Simulation summary

Compound & Symmetry & System & Functional & Result \\
\hline
PbZrO3 & Pbam & Ag on Pb's site & the study of a defect (r2SCAN, against HSE06's band edges) & defect's formation energy in mid-gap, under the growth that favours it 0.46 eV \\
GaIn$_3$O$_6$ & Ia$\bar{3}$ & $\mathrm{Al_{i}}$ & the study of a defect (r2SCAN, against HSE06's band edges) & defect's formation energy in mid-gap, under the growth that favours it -0.71 eV; interstitial's formation energy in mid-gap, from its element -4.38 eV \\
Cd5ZnO6 & C2/m & interstitial Se & the study of a defect (r2SCAN, against HSE06's band edges) & defect's formation energy in mid-gap, under the growth that favours it 0.96 eV; interstitial's formation energy in mid-gap, from its element 0.59 eV \\
Bi$_2$Se$_3$ & C2/m & $\mathrm{N_{i}}$ & the study of a defect (r2SCAN+rVV10, against HSE06's band edges) & defect's formation energy in mid-gap, under the growth that favours it 3.58 eV; interstitial's formation energy in mid-gap, from its element 2.55 eV \\
Mg2CdSe3 & Cc & interstitial F & the study of a defect (r2SCAN+rVV10, against HSE06's band edges) & defect's formation energy in mid-gap, under the growth that favours it 0.85 eV; interstitial's formation energy in mid-gap, from its element -3.52 eV \\
AsGa$_4$Sb$_3$ & P$\bar{4}$3m & $\mathrm{Mg_{i}}$ & the study of a defect (r2SCAN+rVV10, against HSE06's band edges) & defect's formation energy in mid-gap, under the growth that favours it 1.35 eV; interstitial's formation energy in mid-gap, from its element 0.64 eV \\
beta-InSe & P6$_3$/mmc & $\mathrm{Sn_{Se}}$ & the study of a defect (r2SCAN+rVV10, against HSE06's band edges) & defect's formation energy in mid-gap, under the growth that favours it 1.83 eV \\
MgS$_2$Zn & P$\bar{4}$m2 & $\mathrm{Au_{i}}$ & the study of a defect (r2SCAN, against HSE06's band edges) & defect's formation energy in mid-gap, under the growth that favours it 2.38 eV; interstitial's formation energy in mid-gap, from its element 2.38 eV \\
SSeSi & P2$_1$/c & $\mathrm{As_{Si}}$ & the study of a defect (r2SCAN+rVV10, against HSE06's band edges) & defect's formation energy in mid-gap, under the growth that favours it 1.15 eV \\
HfO$_8$Zr$_3$ & I$\bar{4}$2m & $\mathrm{Sc_{i}}$ & the study of a defect (r2SCAN, against HSE06's band edges) & defect's formation energy in mid-gap, under the growth that favours it 0.14 eV; interstitial's formation energy in mid-gap, from its element -1.38 eV \\
orthorhombic perovskite CaO$_3$Zr & - & $\mathrm{Al_{i}}$ & the study of a defect (r2SCAN, against HSE06's band edges, with one trapped carrier's self-interaction removed) & defect's formation energy in mid-gap, under the growth that favours it -0.99 eV; interstitial's formation energy in mid-gap, from its element -1.45 eV \\
GaNb$_3$O$_9$ & Pmc2$_1$ & $\mathrm{Cu_{i}}$ & the study of a defect (r2SCAN, against HSE06's band edges) & defect's formation energy in mid-gap, under the growth that favours it -0.85 eV; interstitial's formation energy in mid-gap, from its element -0.85 eV \\
Ga7Te10 & R32 & interstitial H & the study of a defect (r2SCAN+rVV10, against HSE06's band edges) & defect's formation energy in mid-gap, under the growth that favours it 1.37 eV \\
GeSnTe$_2$ & Pm & $\mathrm{C_{i}}$ & the study of a defect (r2SCAN+rVV10, against HSE06's band edges) & defect's formation energy in mid-gap, under the growth that favours it 2.45 eV; interstitial's formation energy in mid-gap, from its element 2.45 eV \\
Ca$_3$OSi & Pnma & $\mathrm{Co_{i}}$ & the study of a defect (r2SCAN, against HSE06's band edges) & defect's formation energy in mid-gap, under the growth that favours it 1.96 eV; interstitial's formation energy in mid-gap, from its element 1.96 eV \\
Ba$_3$O$_4$Sn & Pmn2$_1$ & $\mathrm{Cs_{Ba}}$ & the study of a defect (r2SCAN, against HSE06's band edges, with one trapped carrier's self-interaction removed) & defect's formation energy in mid-gap, under the growth that favours it 0.31 eV \\
As$_3$Be$_2$Ge$_2$P & C2 & $\mathrm{Si_{As}}$ & the study of a defect (r2SCAN, against HSE06's band edges) & defect's formation energy in mid-gap, under the growth that favours it 1.33 eV; defect's formation energy in mid-gap on its cheapest site, under the growth that favours it 1.33 eV \\
As$_2$Mg & I4$_1$22 & $\mathrm{Cu_{As}}$ & the study of a defect (r2SCAN, against HSE06's band edges) & defect's formation energy in mid-gap, under the growth that favours it 1.68 eV \\
Bi$_2$La$_4$O$_9$ & P1 & $\mathrm{Se_{i}}$ & the study of a defect (r2SCAN, against HSE06's band edges) & defect's formation energy in mid-gap, under the growth that favours it -0.04 eV; interstitial's formation energy in mid-gap, from its element -0.34 eV \\
As$_2$Bi$_4$Se$_3$ & P$\bar{3}$m1 & $\mathrm{O_{i}}$ & the study of a defect (r2SCAN+rVV10, against HSE06's band edges) & defect's formation energy in mid-gap, under the growth that favours it 1.05 eV; interstitial's formation energy in mid-gap, from its element -1.31 eV \\
AgCuHgSe$_4$Si & I$\bar{4}$ & $\mathrm{S_{i}}$ & the study of a defect (r2SCAN, against HSE06's band edges) & defect's formation energy in mid-gap, under the growth that favours it 1.90 eV \\
Ag$_3$PS$_4$ & Pmn2$_1$ & $\mathrm{Co_{i}}$ & the study of a defect (r2SCAN, against HSE06's band edges) & defect's formation energy in mid-gap, under the growth that favours it 2.06 eV; interstitial's formation energy in mid-gap, from its element 1.17 eV \\
AlGa$_3$P$_4$ & P$\bar{4}$3m & $\mathrm{Co_{Ga}}$ & the study of a defect (r2SCAN, against HSE06's band edges) & defect's formation energy in mid-gap, under the growth that favours it 1.25 eV \\
Ag$_2$Ga$_2$S$_3$Se & C2 & $\mathrm{As_{Se}}$ & the study of a defect (r2SCAN, against HSE06's band edges) & defect's formation energy in mid-gap, under the growth that favours it 0.95 eV; defect's formation energy in mid-gap on its cheapest site, under the growth that favours it 0.95 eV \\
Ge$_4$Se$_3$Te & Pmn2$_1$ & $\mathrm{Ge_{Te}}$ & the study of a defect (r2SCAN+rVV10, against HSE06's band edges) & defect's formation energy in mid-gap, under the growth that favours it 0.80 eV; defect's formation energy in mid-gap on its cheapest site, under the growth that favours it 0.80 eV \\
monoclinic GeP & C2/m & interstitial Ge & the study of a defect (r2SCAN+rVV10, against HSE06's band edges) & defect's formation energy in mid-gap, under the growth that favours it 1.84 eV; interstitial's formation energy in mid-gap, from its element 1.84 eV \\
wurtzite CdSe & P63mc & interstitial Fe & the study of a defect (r2SCAN, against HSE06's band edges) & defect's formation energy in mid-gap, under the growth that favours it 1.27 eV; interstitial's formation energy in mid-gap, from its element 1.27 eV \\
CuIn2AsS2 & I-4m2 & interstitial H & the study of a defect (r2SCAN, against HSE06's band edges) & defect's formation energy in mid-gap, under the growth that favours it 1.05 eV \\
Ca2MgO3 & P-3m1 & Mg vacancy & the study of a defect (r2SCAN, against HSE06's band edges, with one trapped carrier's self-interaction removed) & defect's formation energy in mid-gap, under the growth that favours it 0.41 eV \\
Cu2In2TeS3 & C2 & interstitial Cl & the study of a defect (r2SCAN, against HSE06's band edges) & defect's formation energy in mid-gap, under the growth that favours it 2.33 eV; interstitial's formation energy in mid-gap, from its element 0.89 eV \\
Cu2SiTe2Se & Cmc21 & interstitial C & the study of a defect (r2SCAN, against HSE06's band edges) & defect's formation energy in mid-gap, under the growth that favours it 2.74 eV; interstitial's formation energy in mid-gap, from its element 2.44 eV \\
SrCaMgP2 & Cmc21 & interstitial Fe & the study of a defect (r2SCAN+rVV10, against HSE06's band edges) & defect's formation energy in mid-gap, under the growth that favours it 1.75 eV; interstitial's formation energy in mid-gap, from its element 1.75 eV \\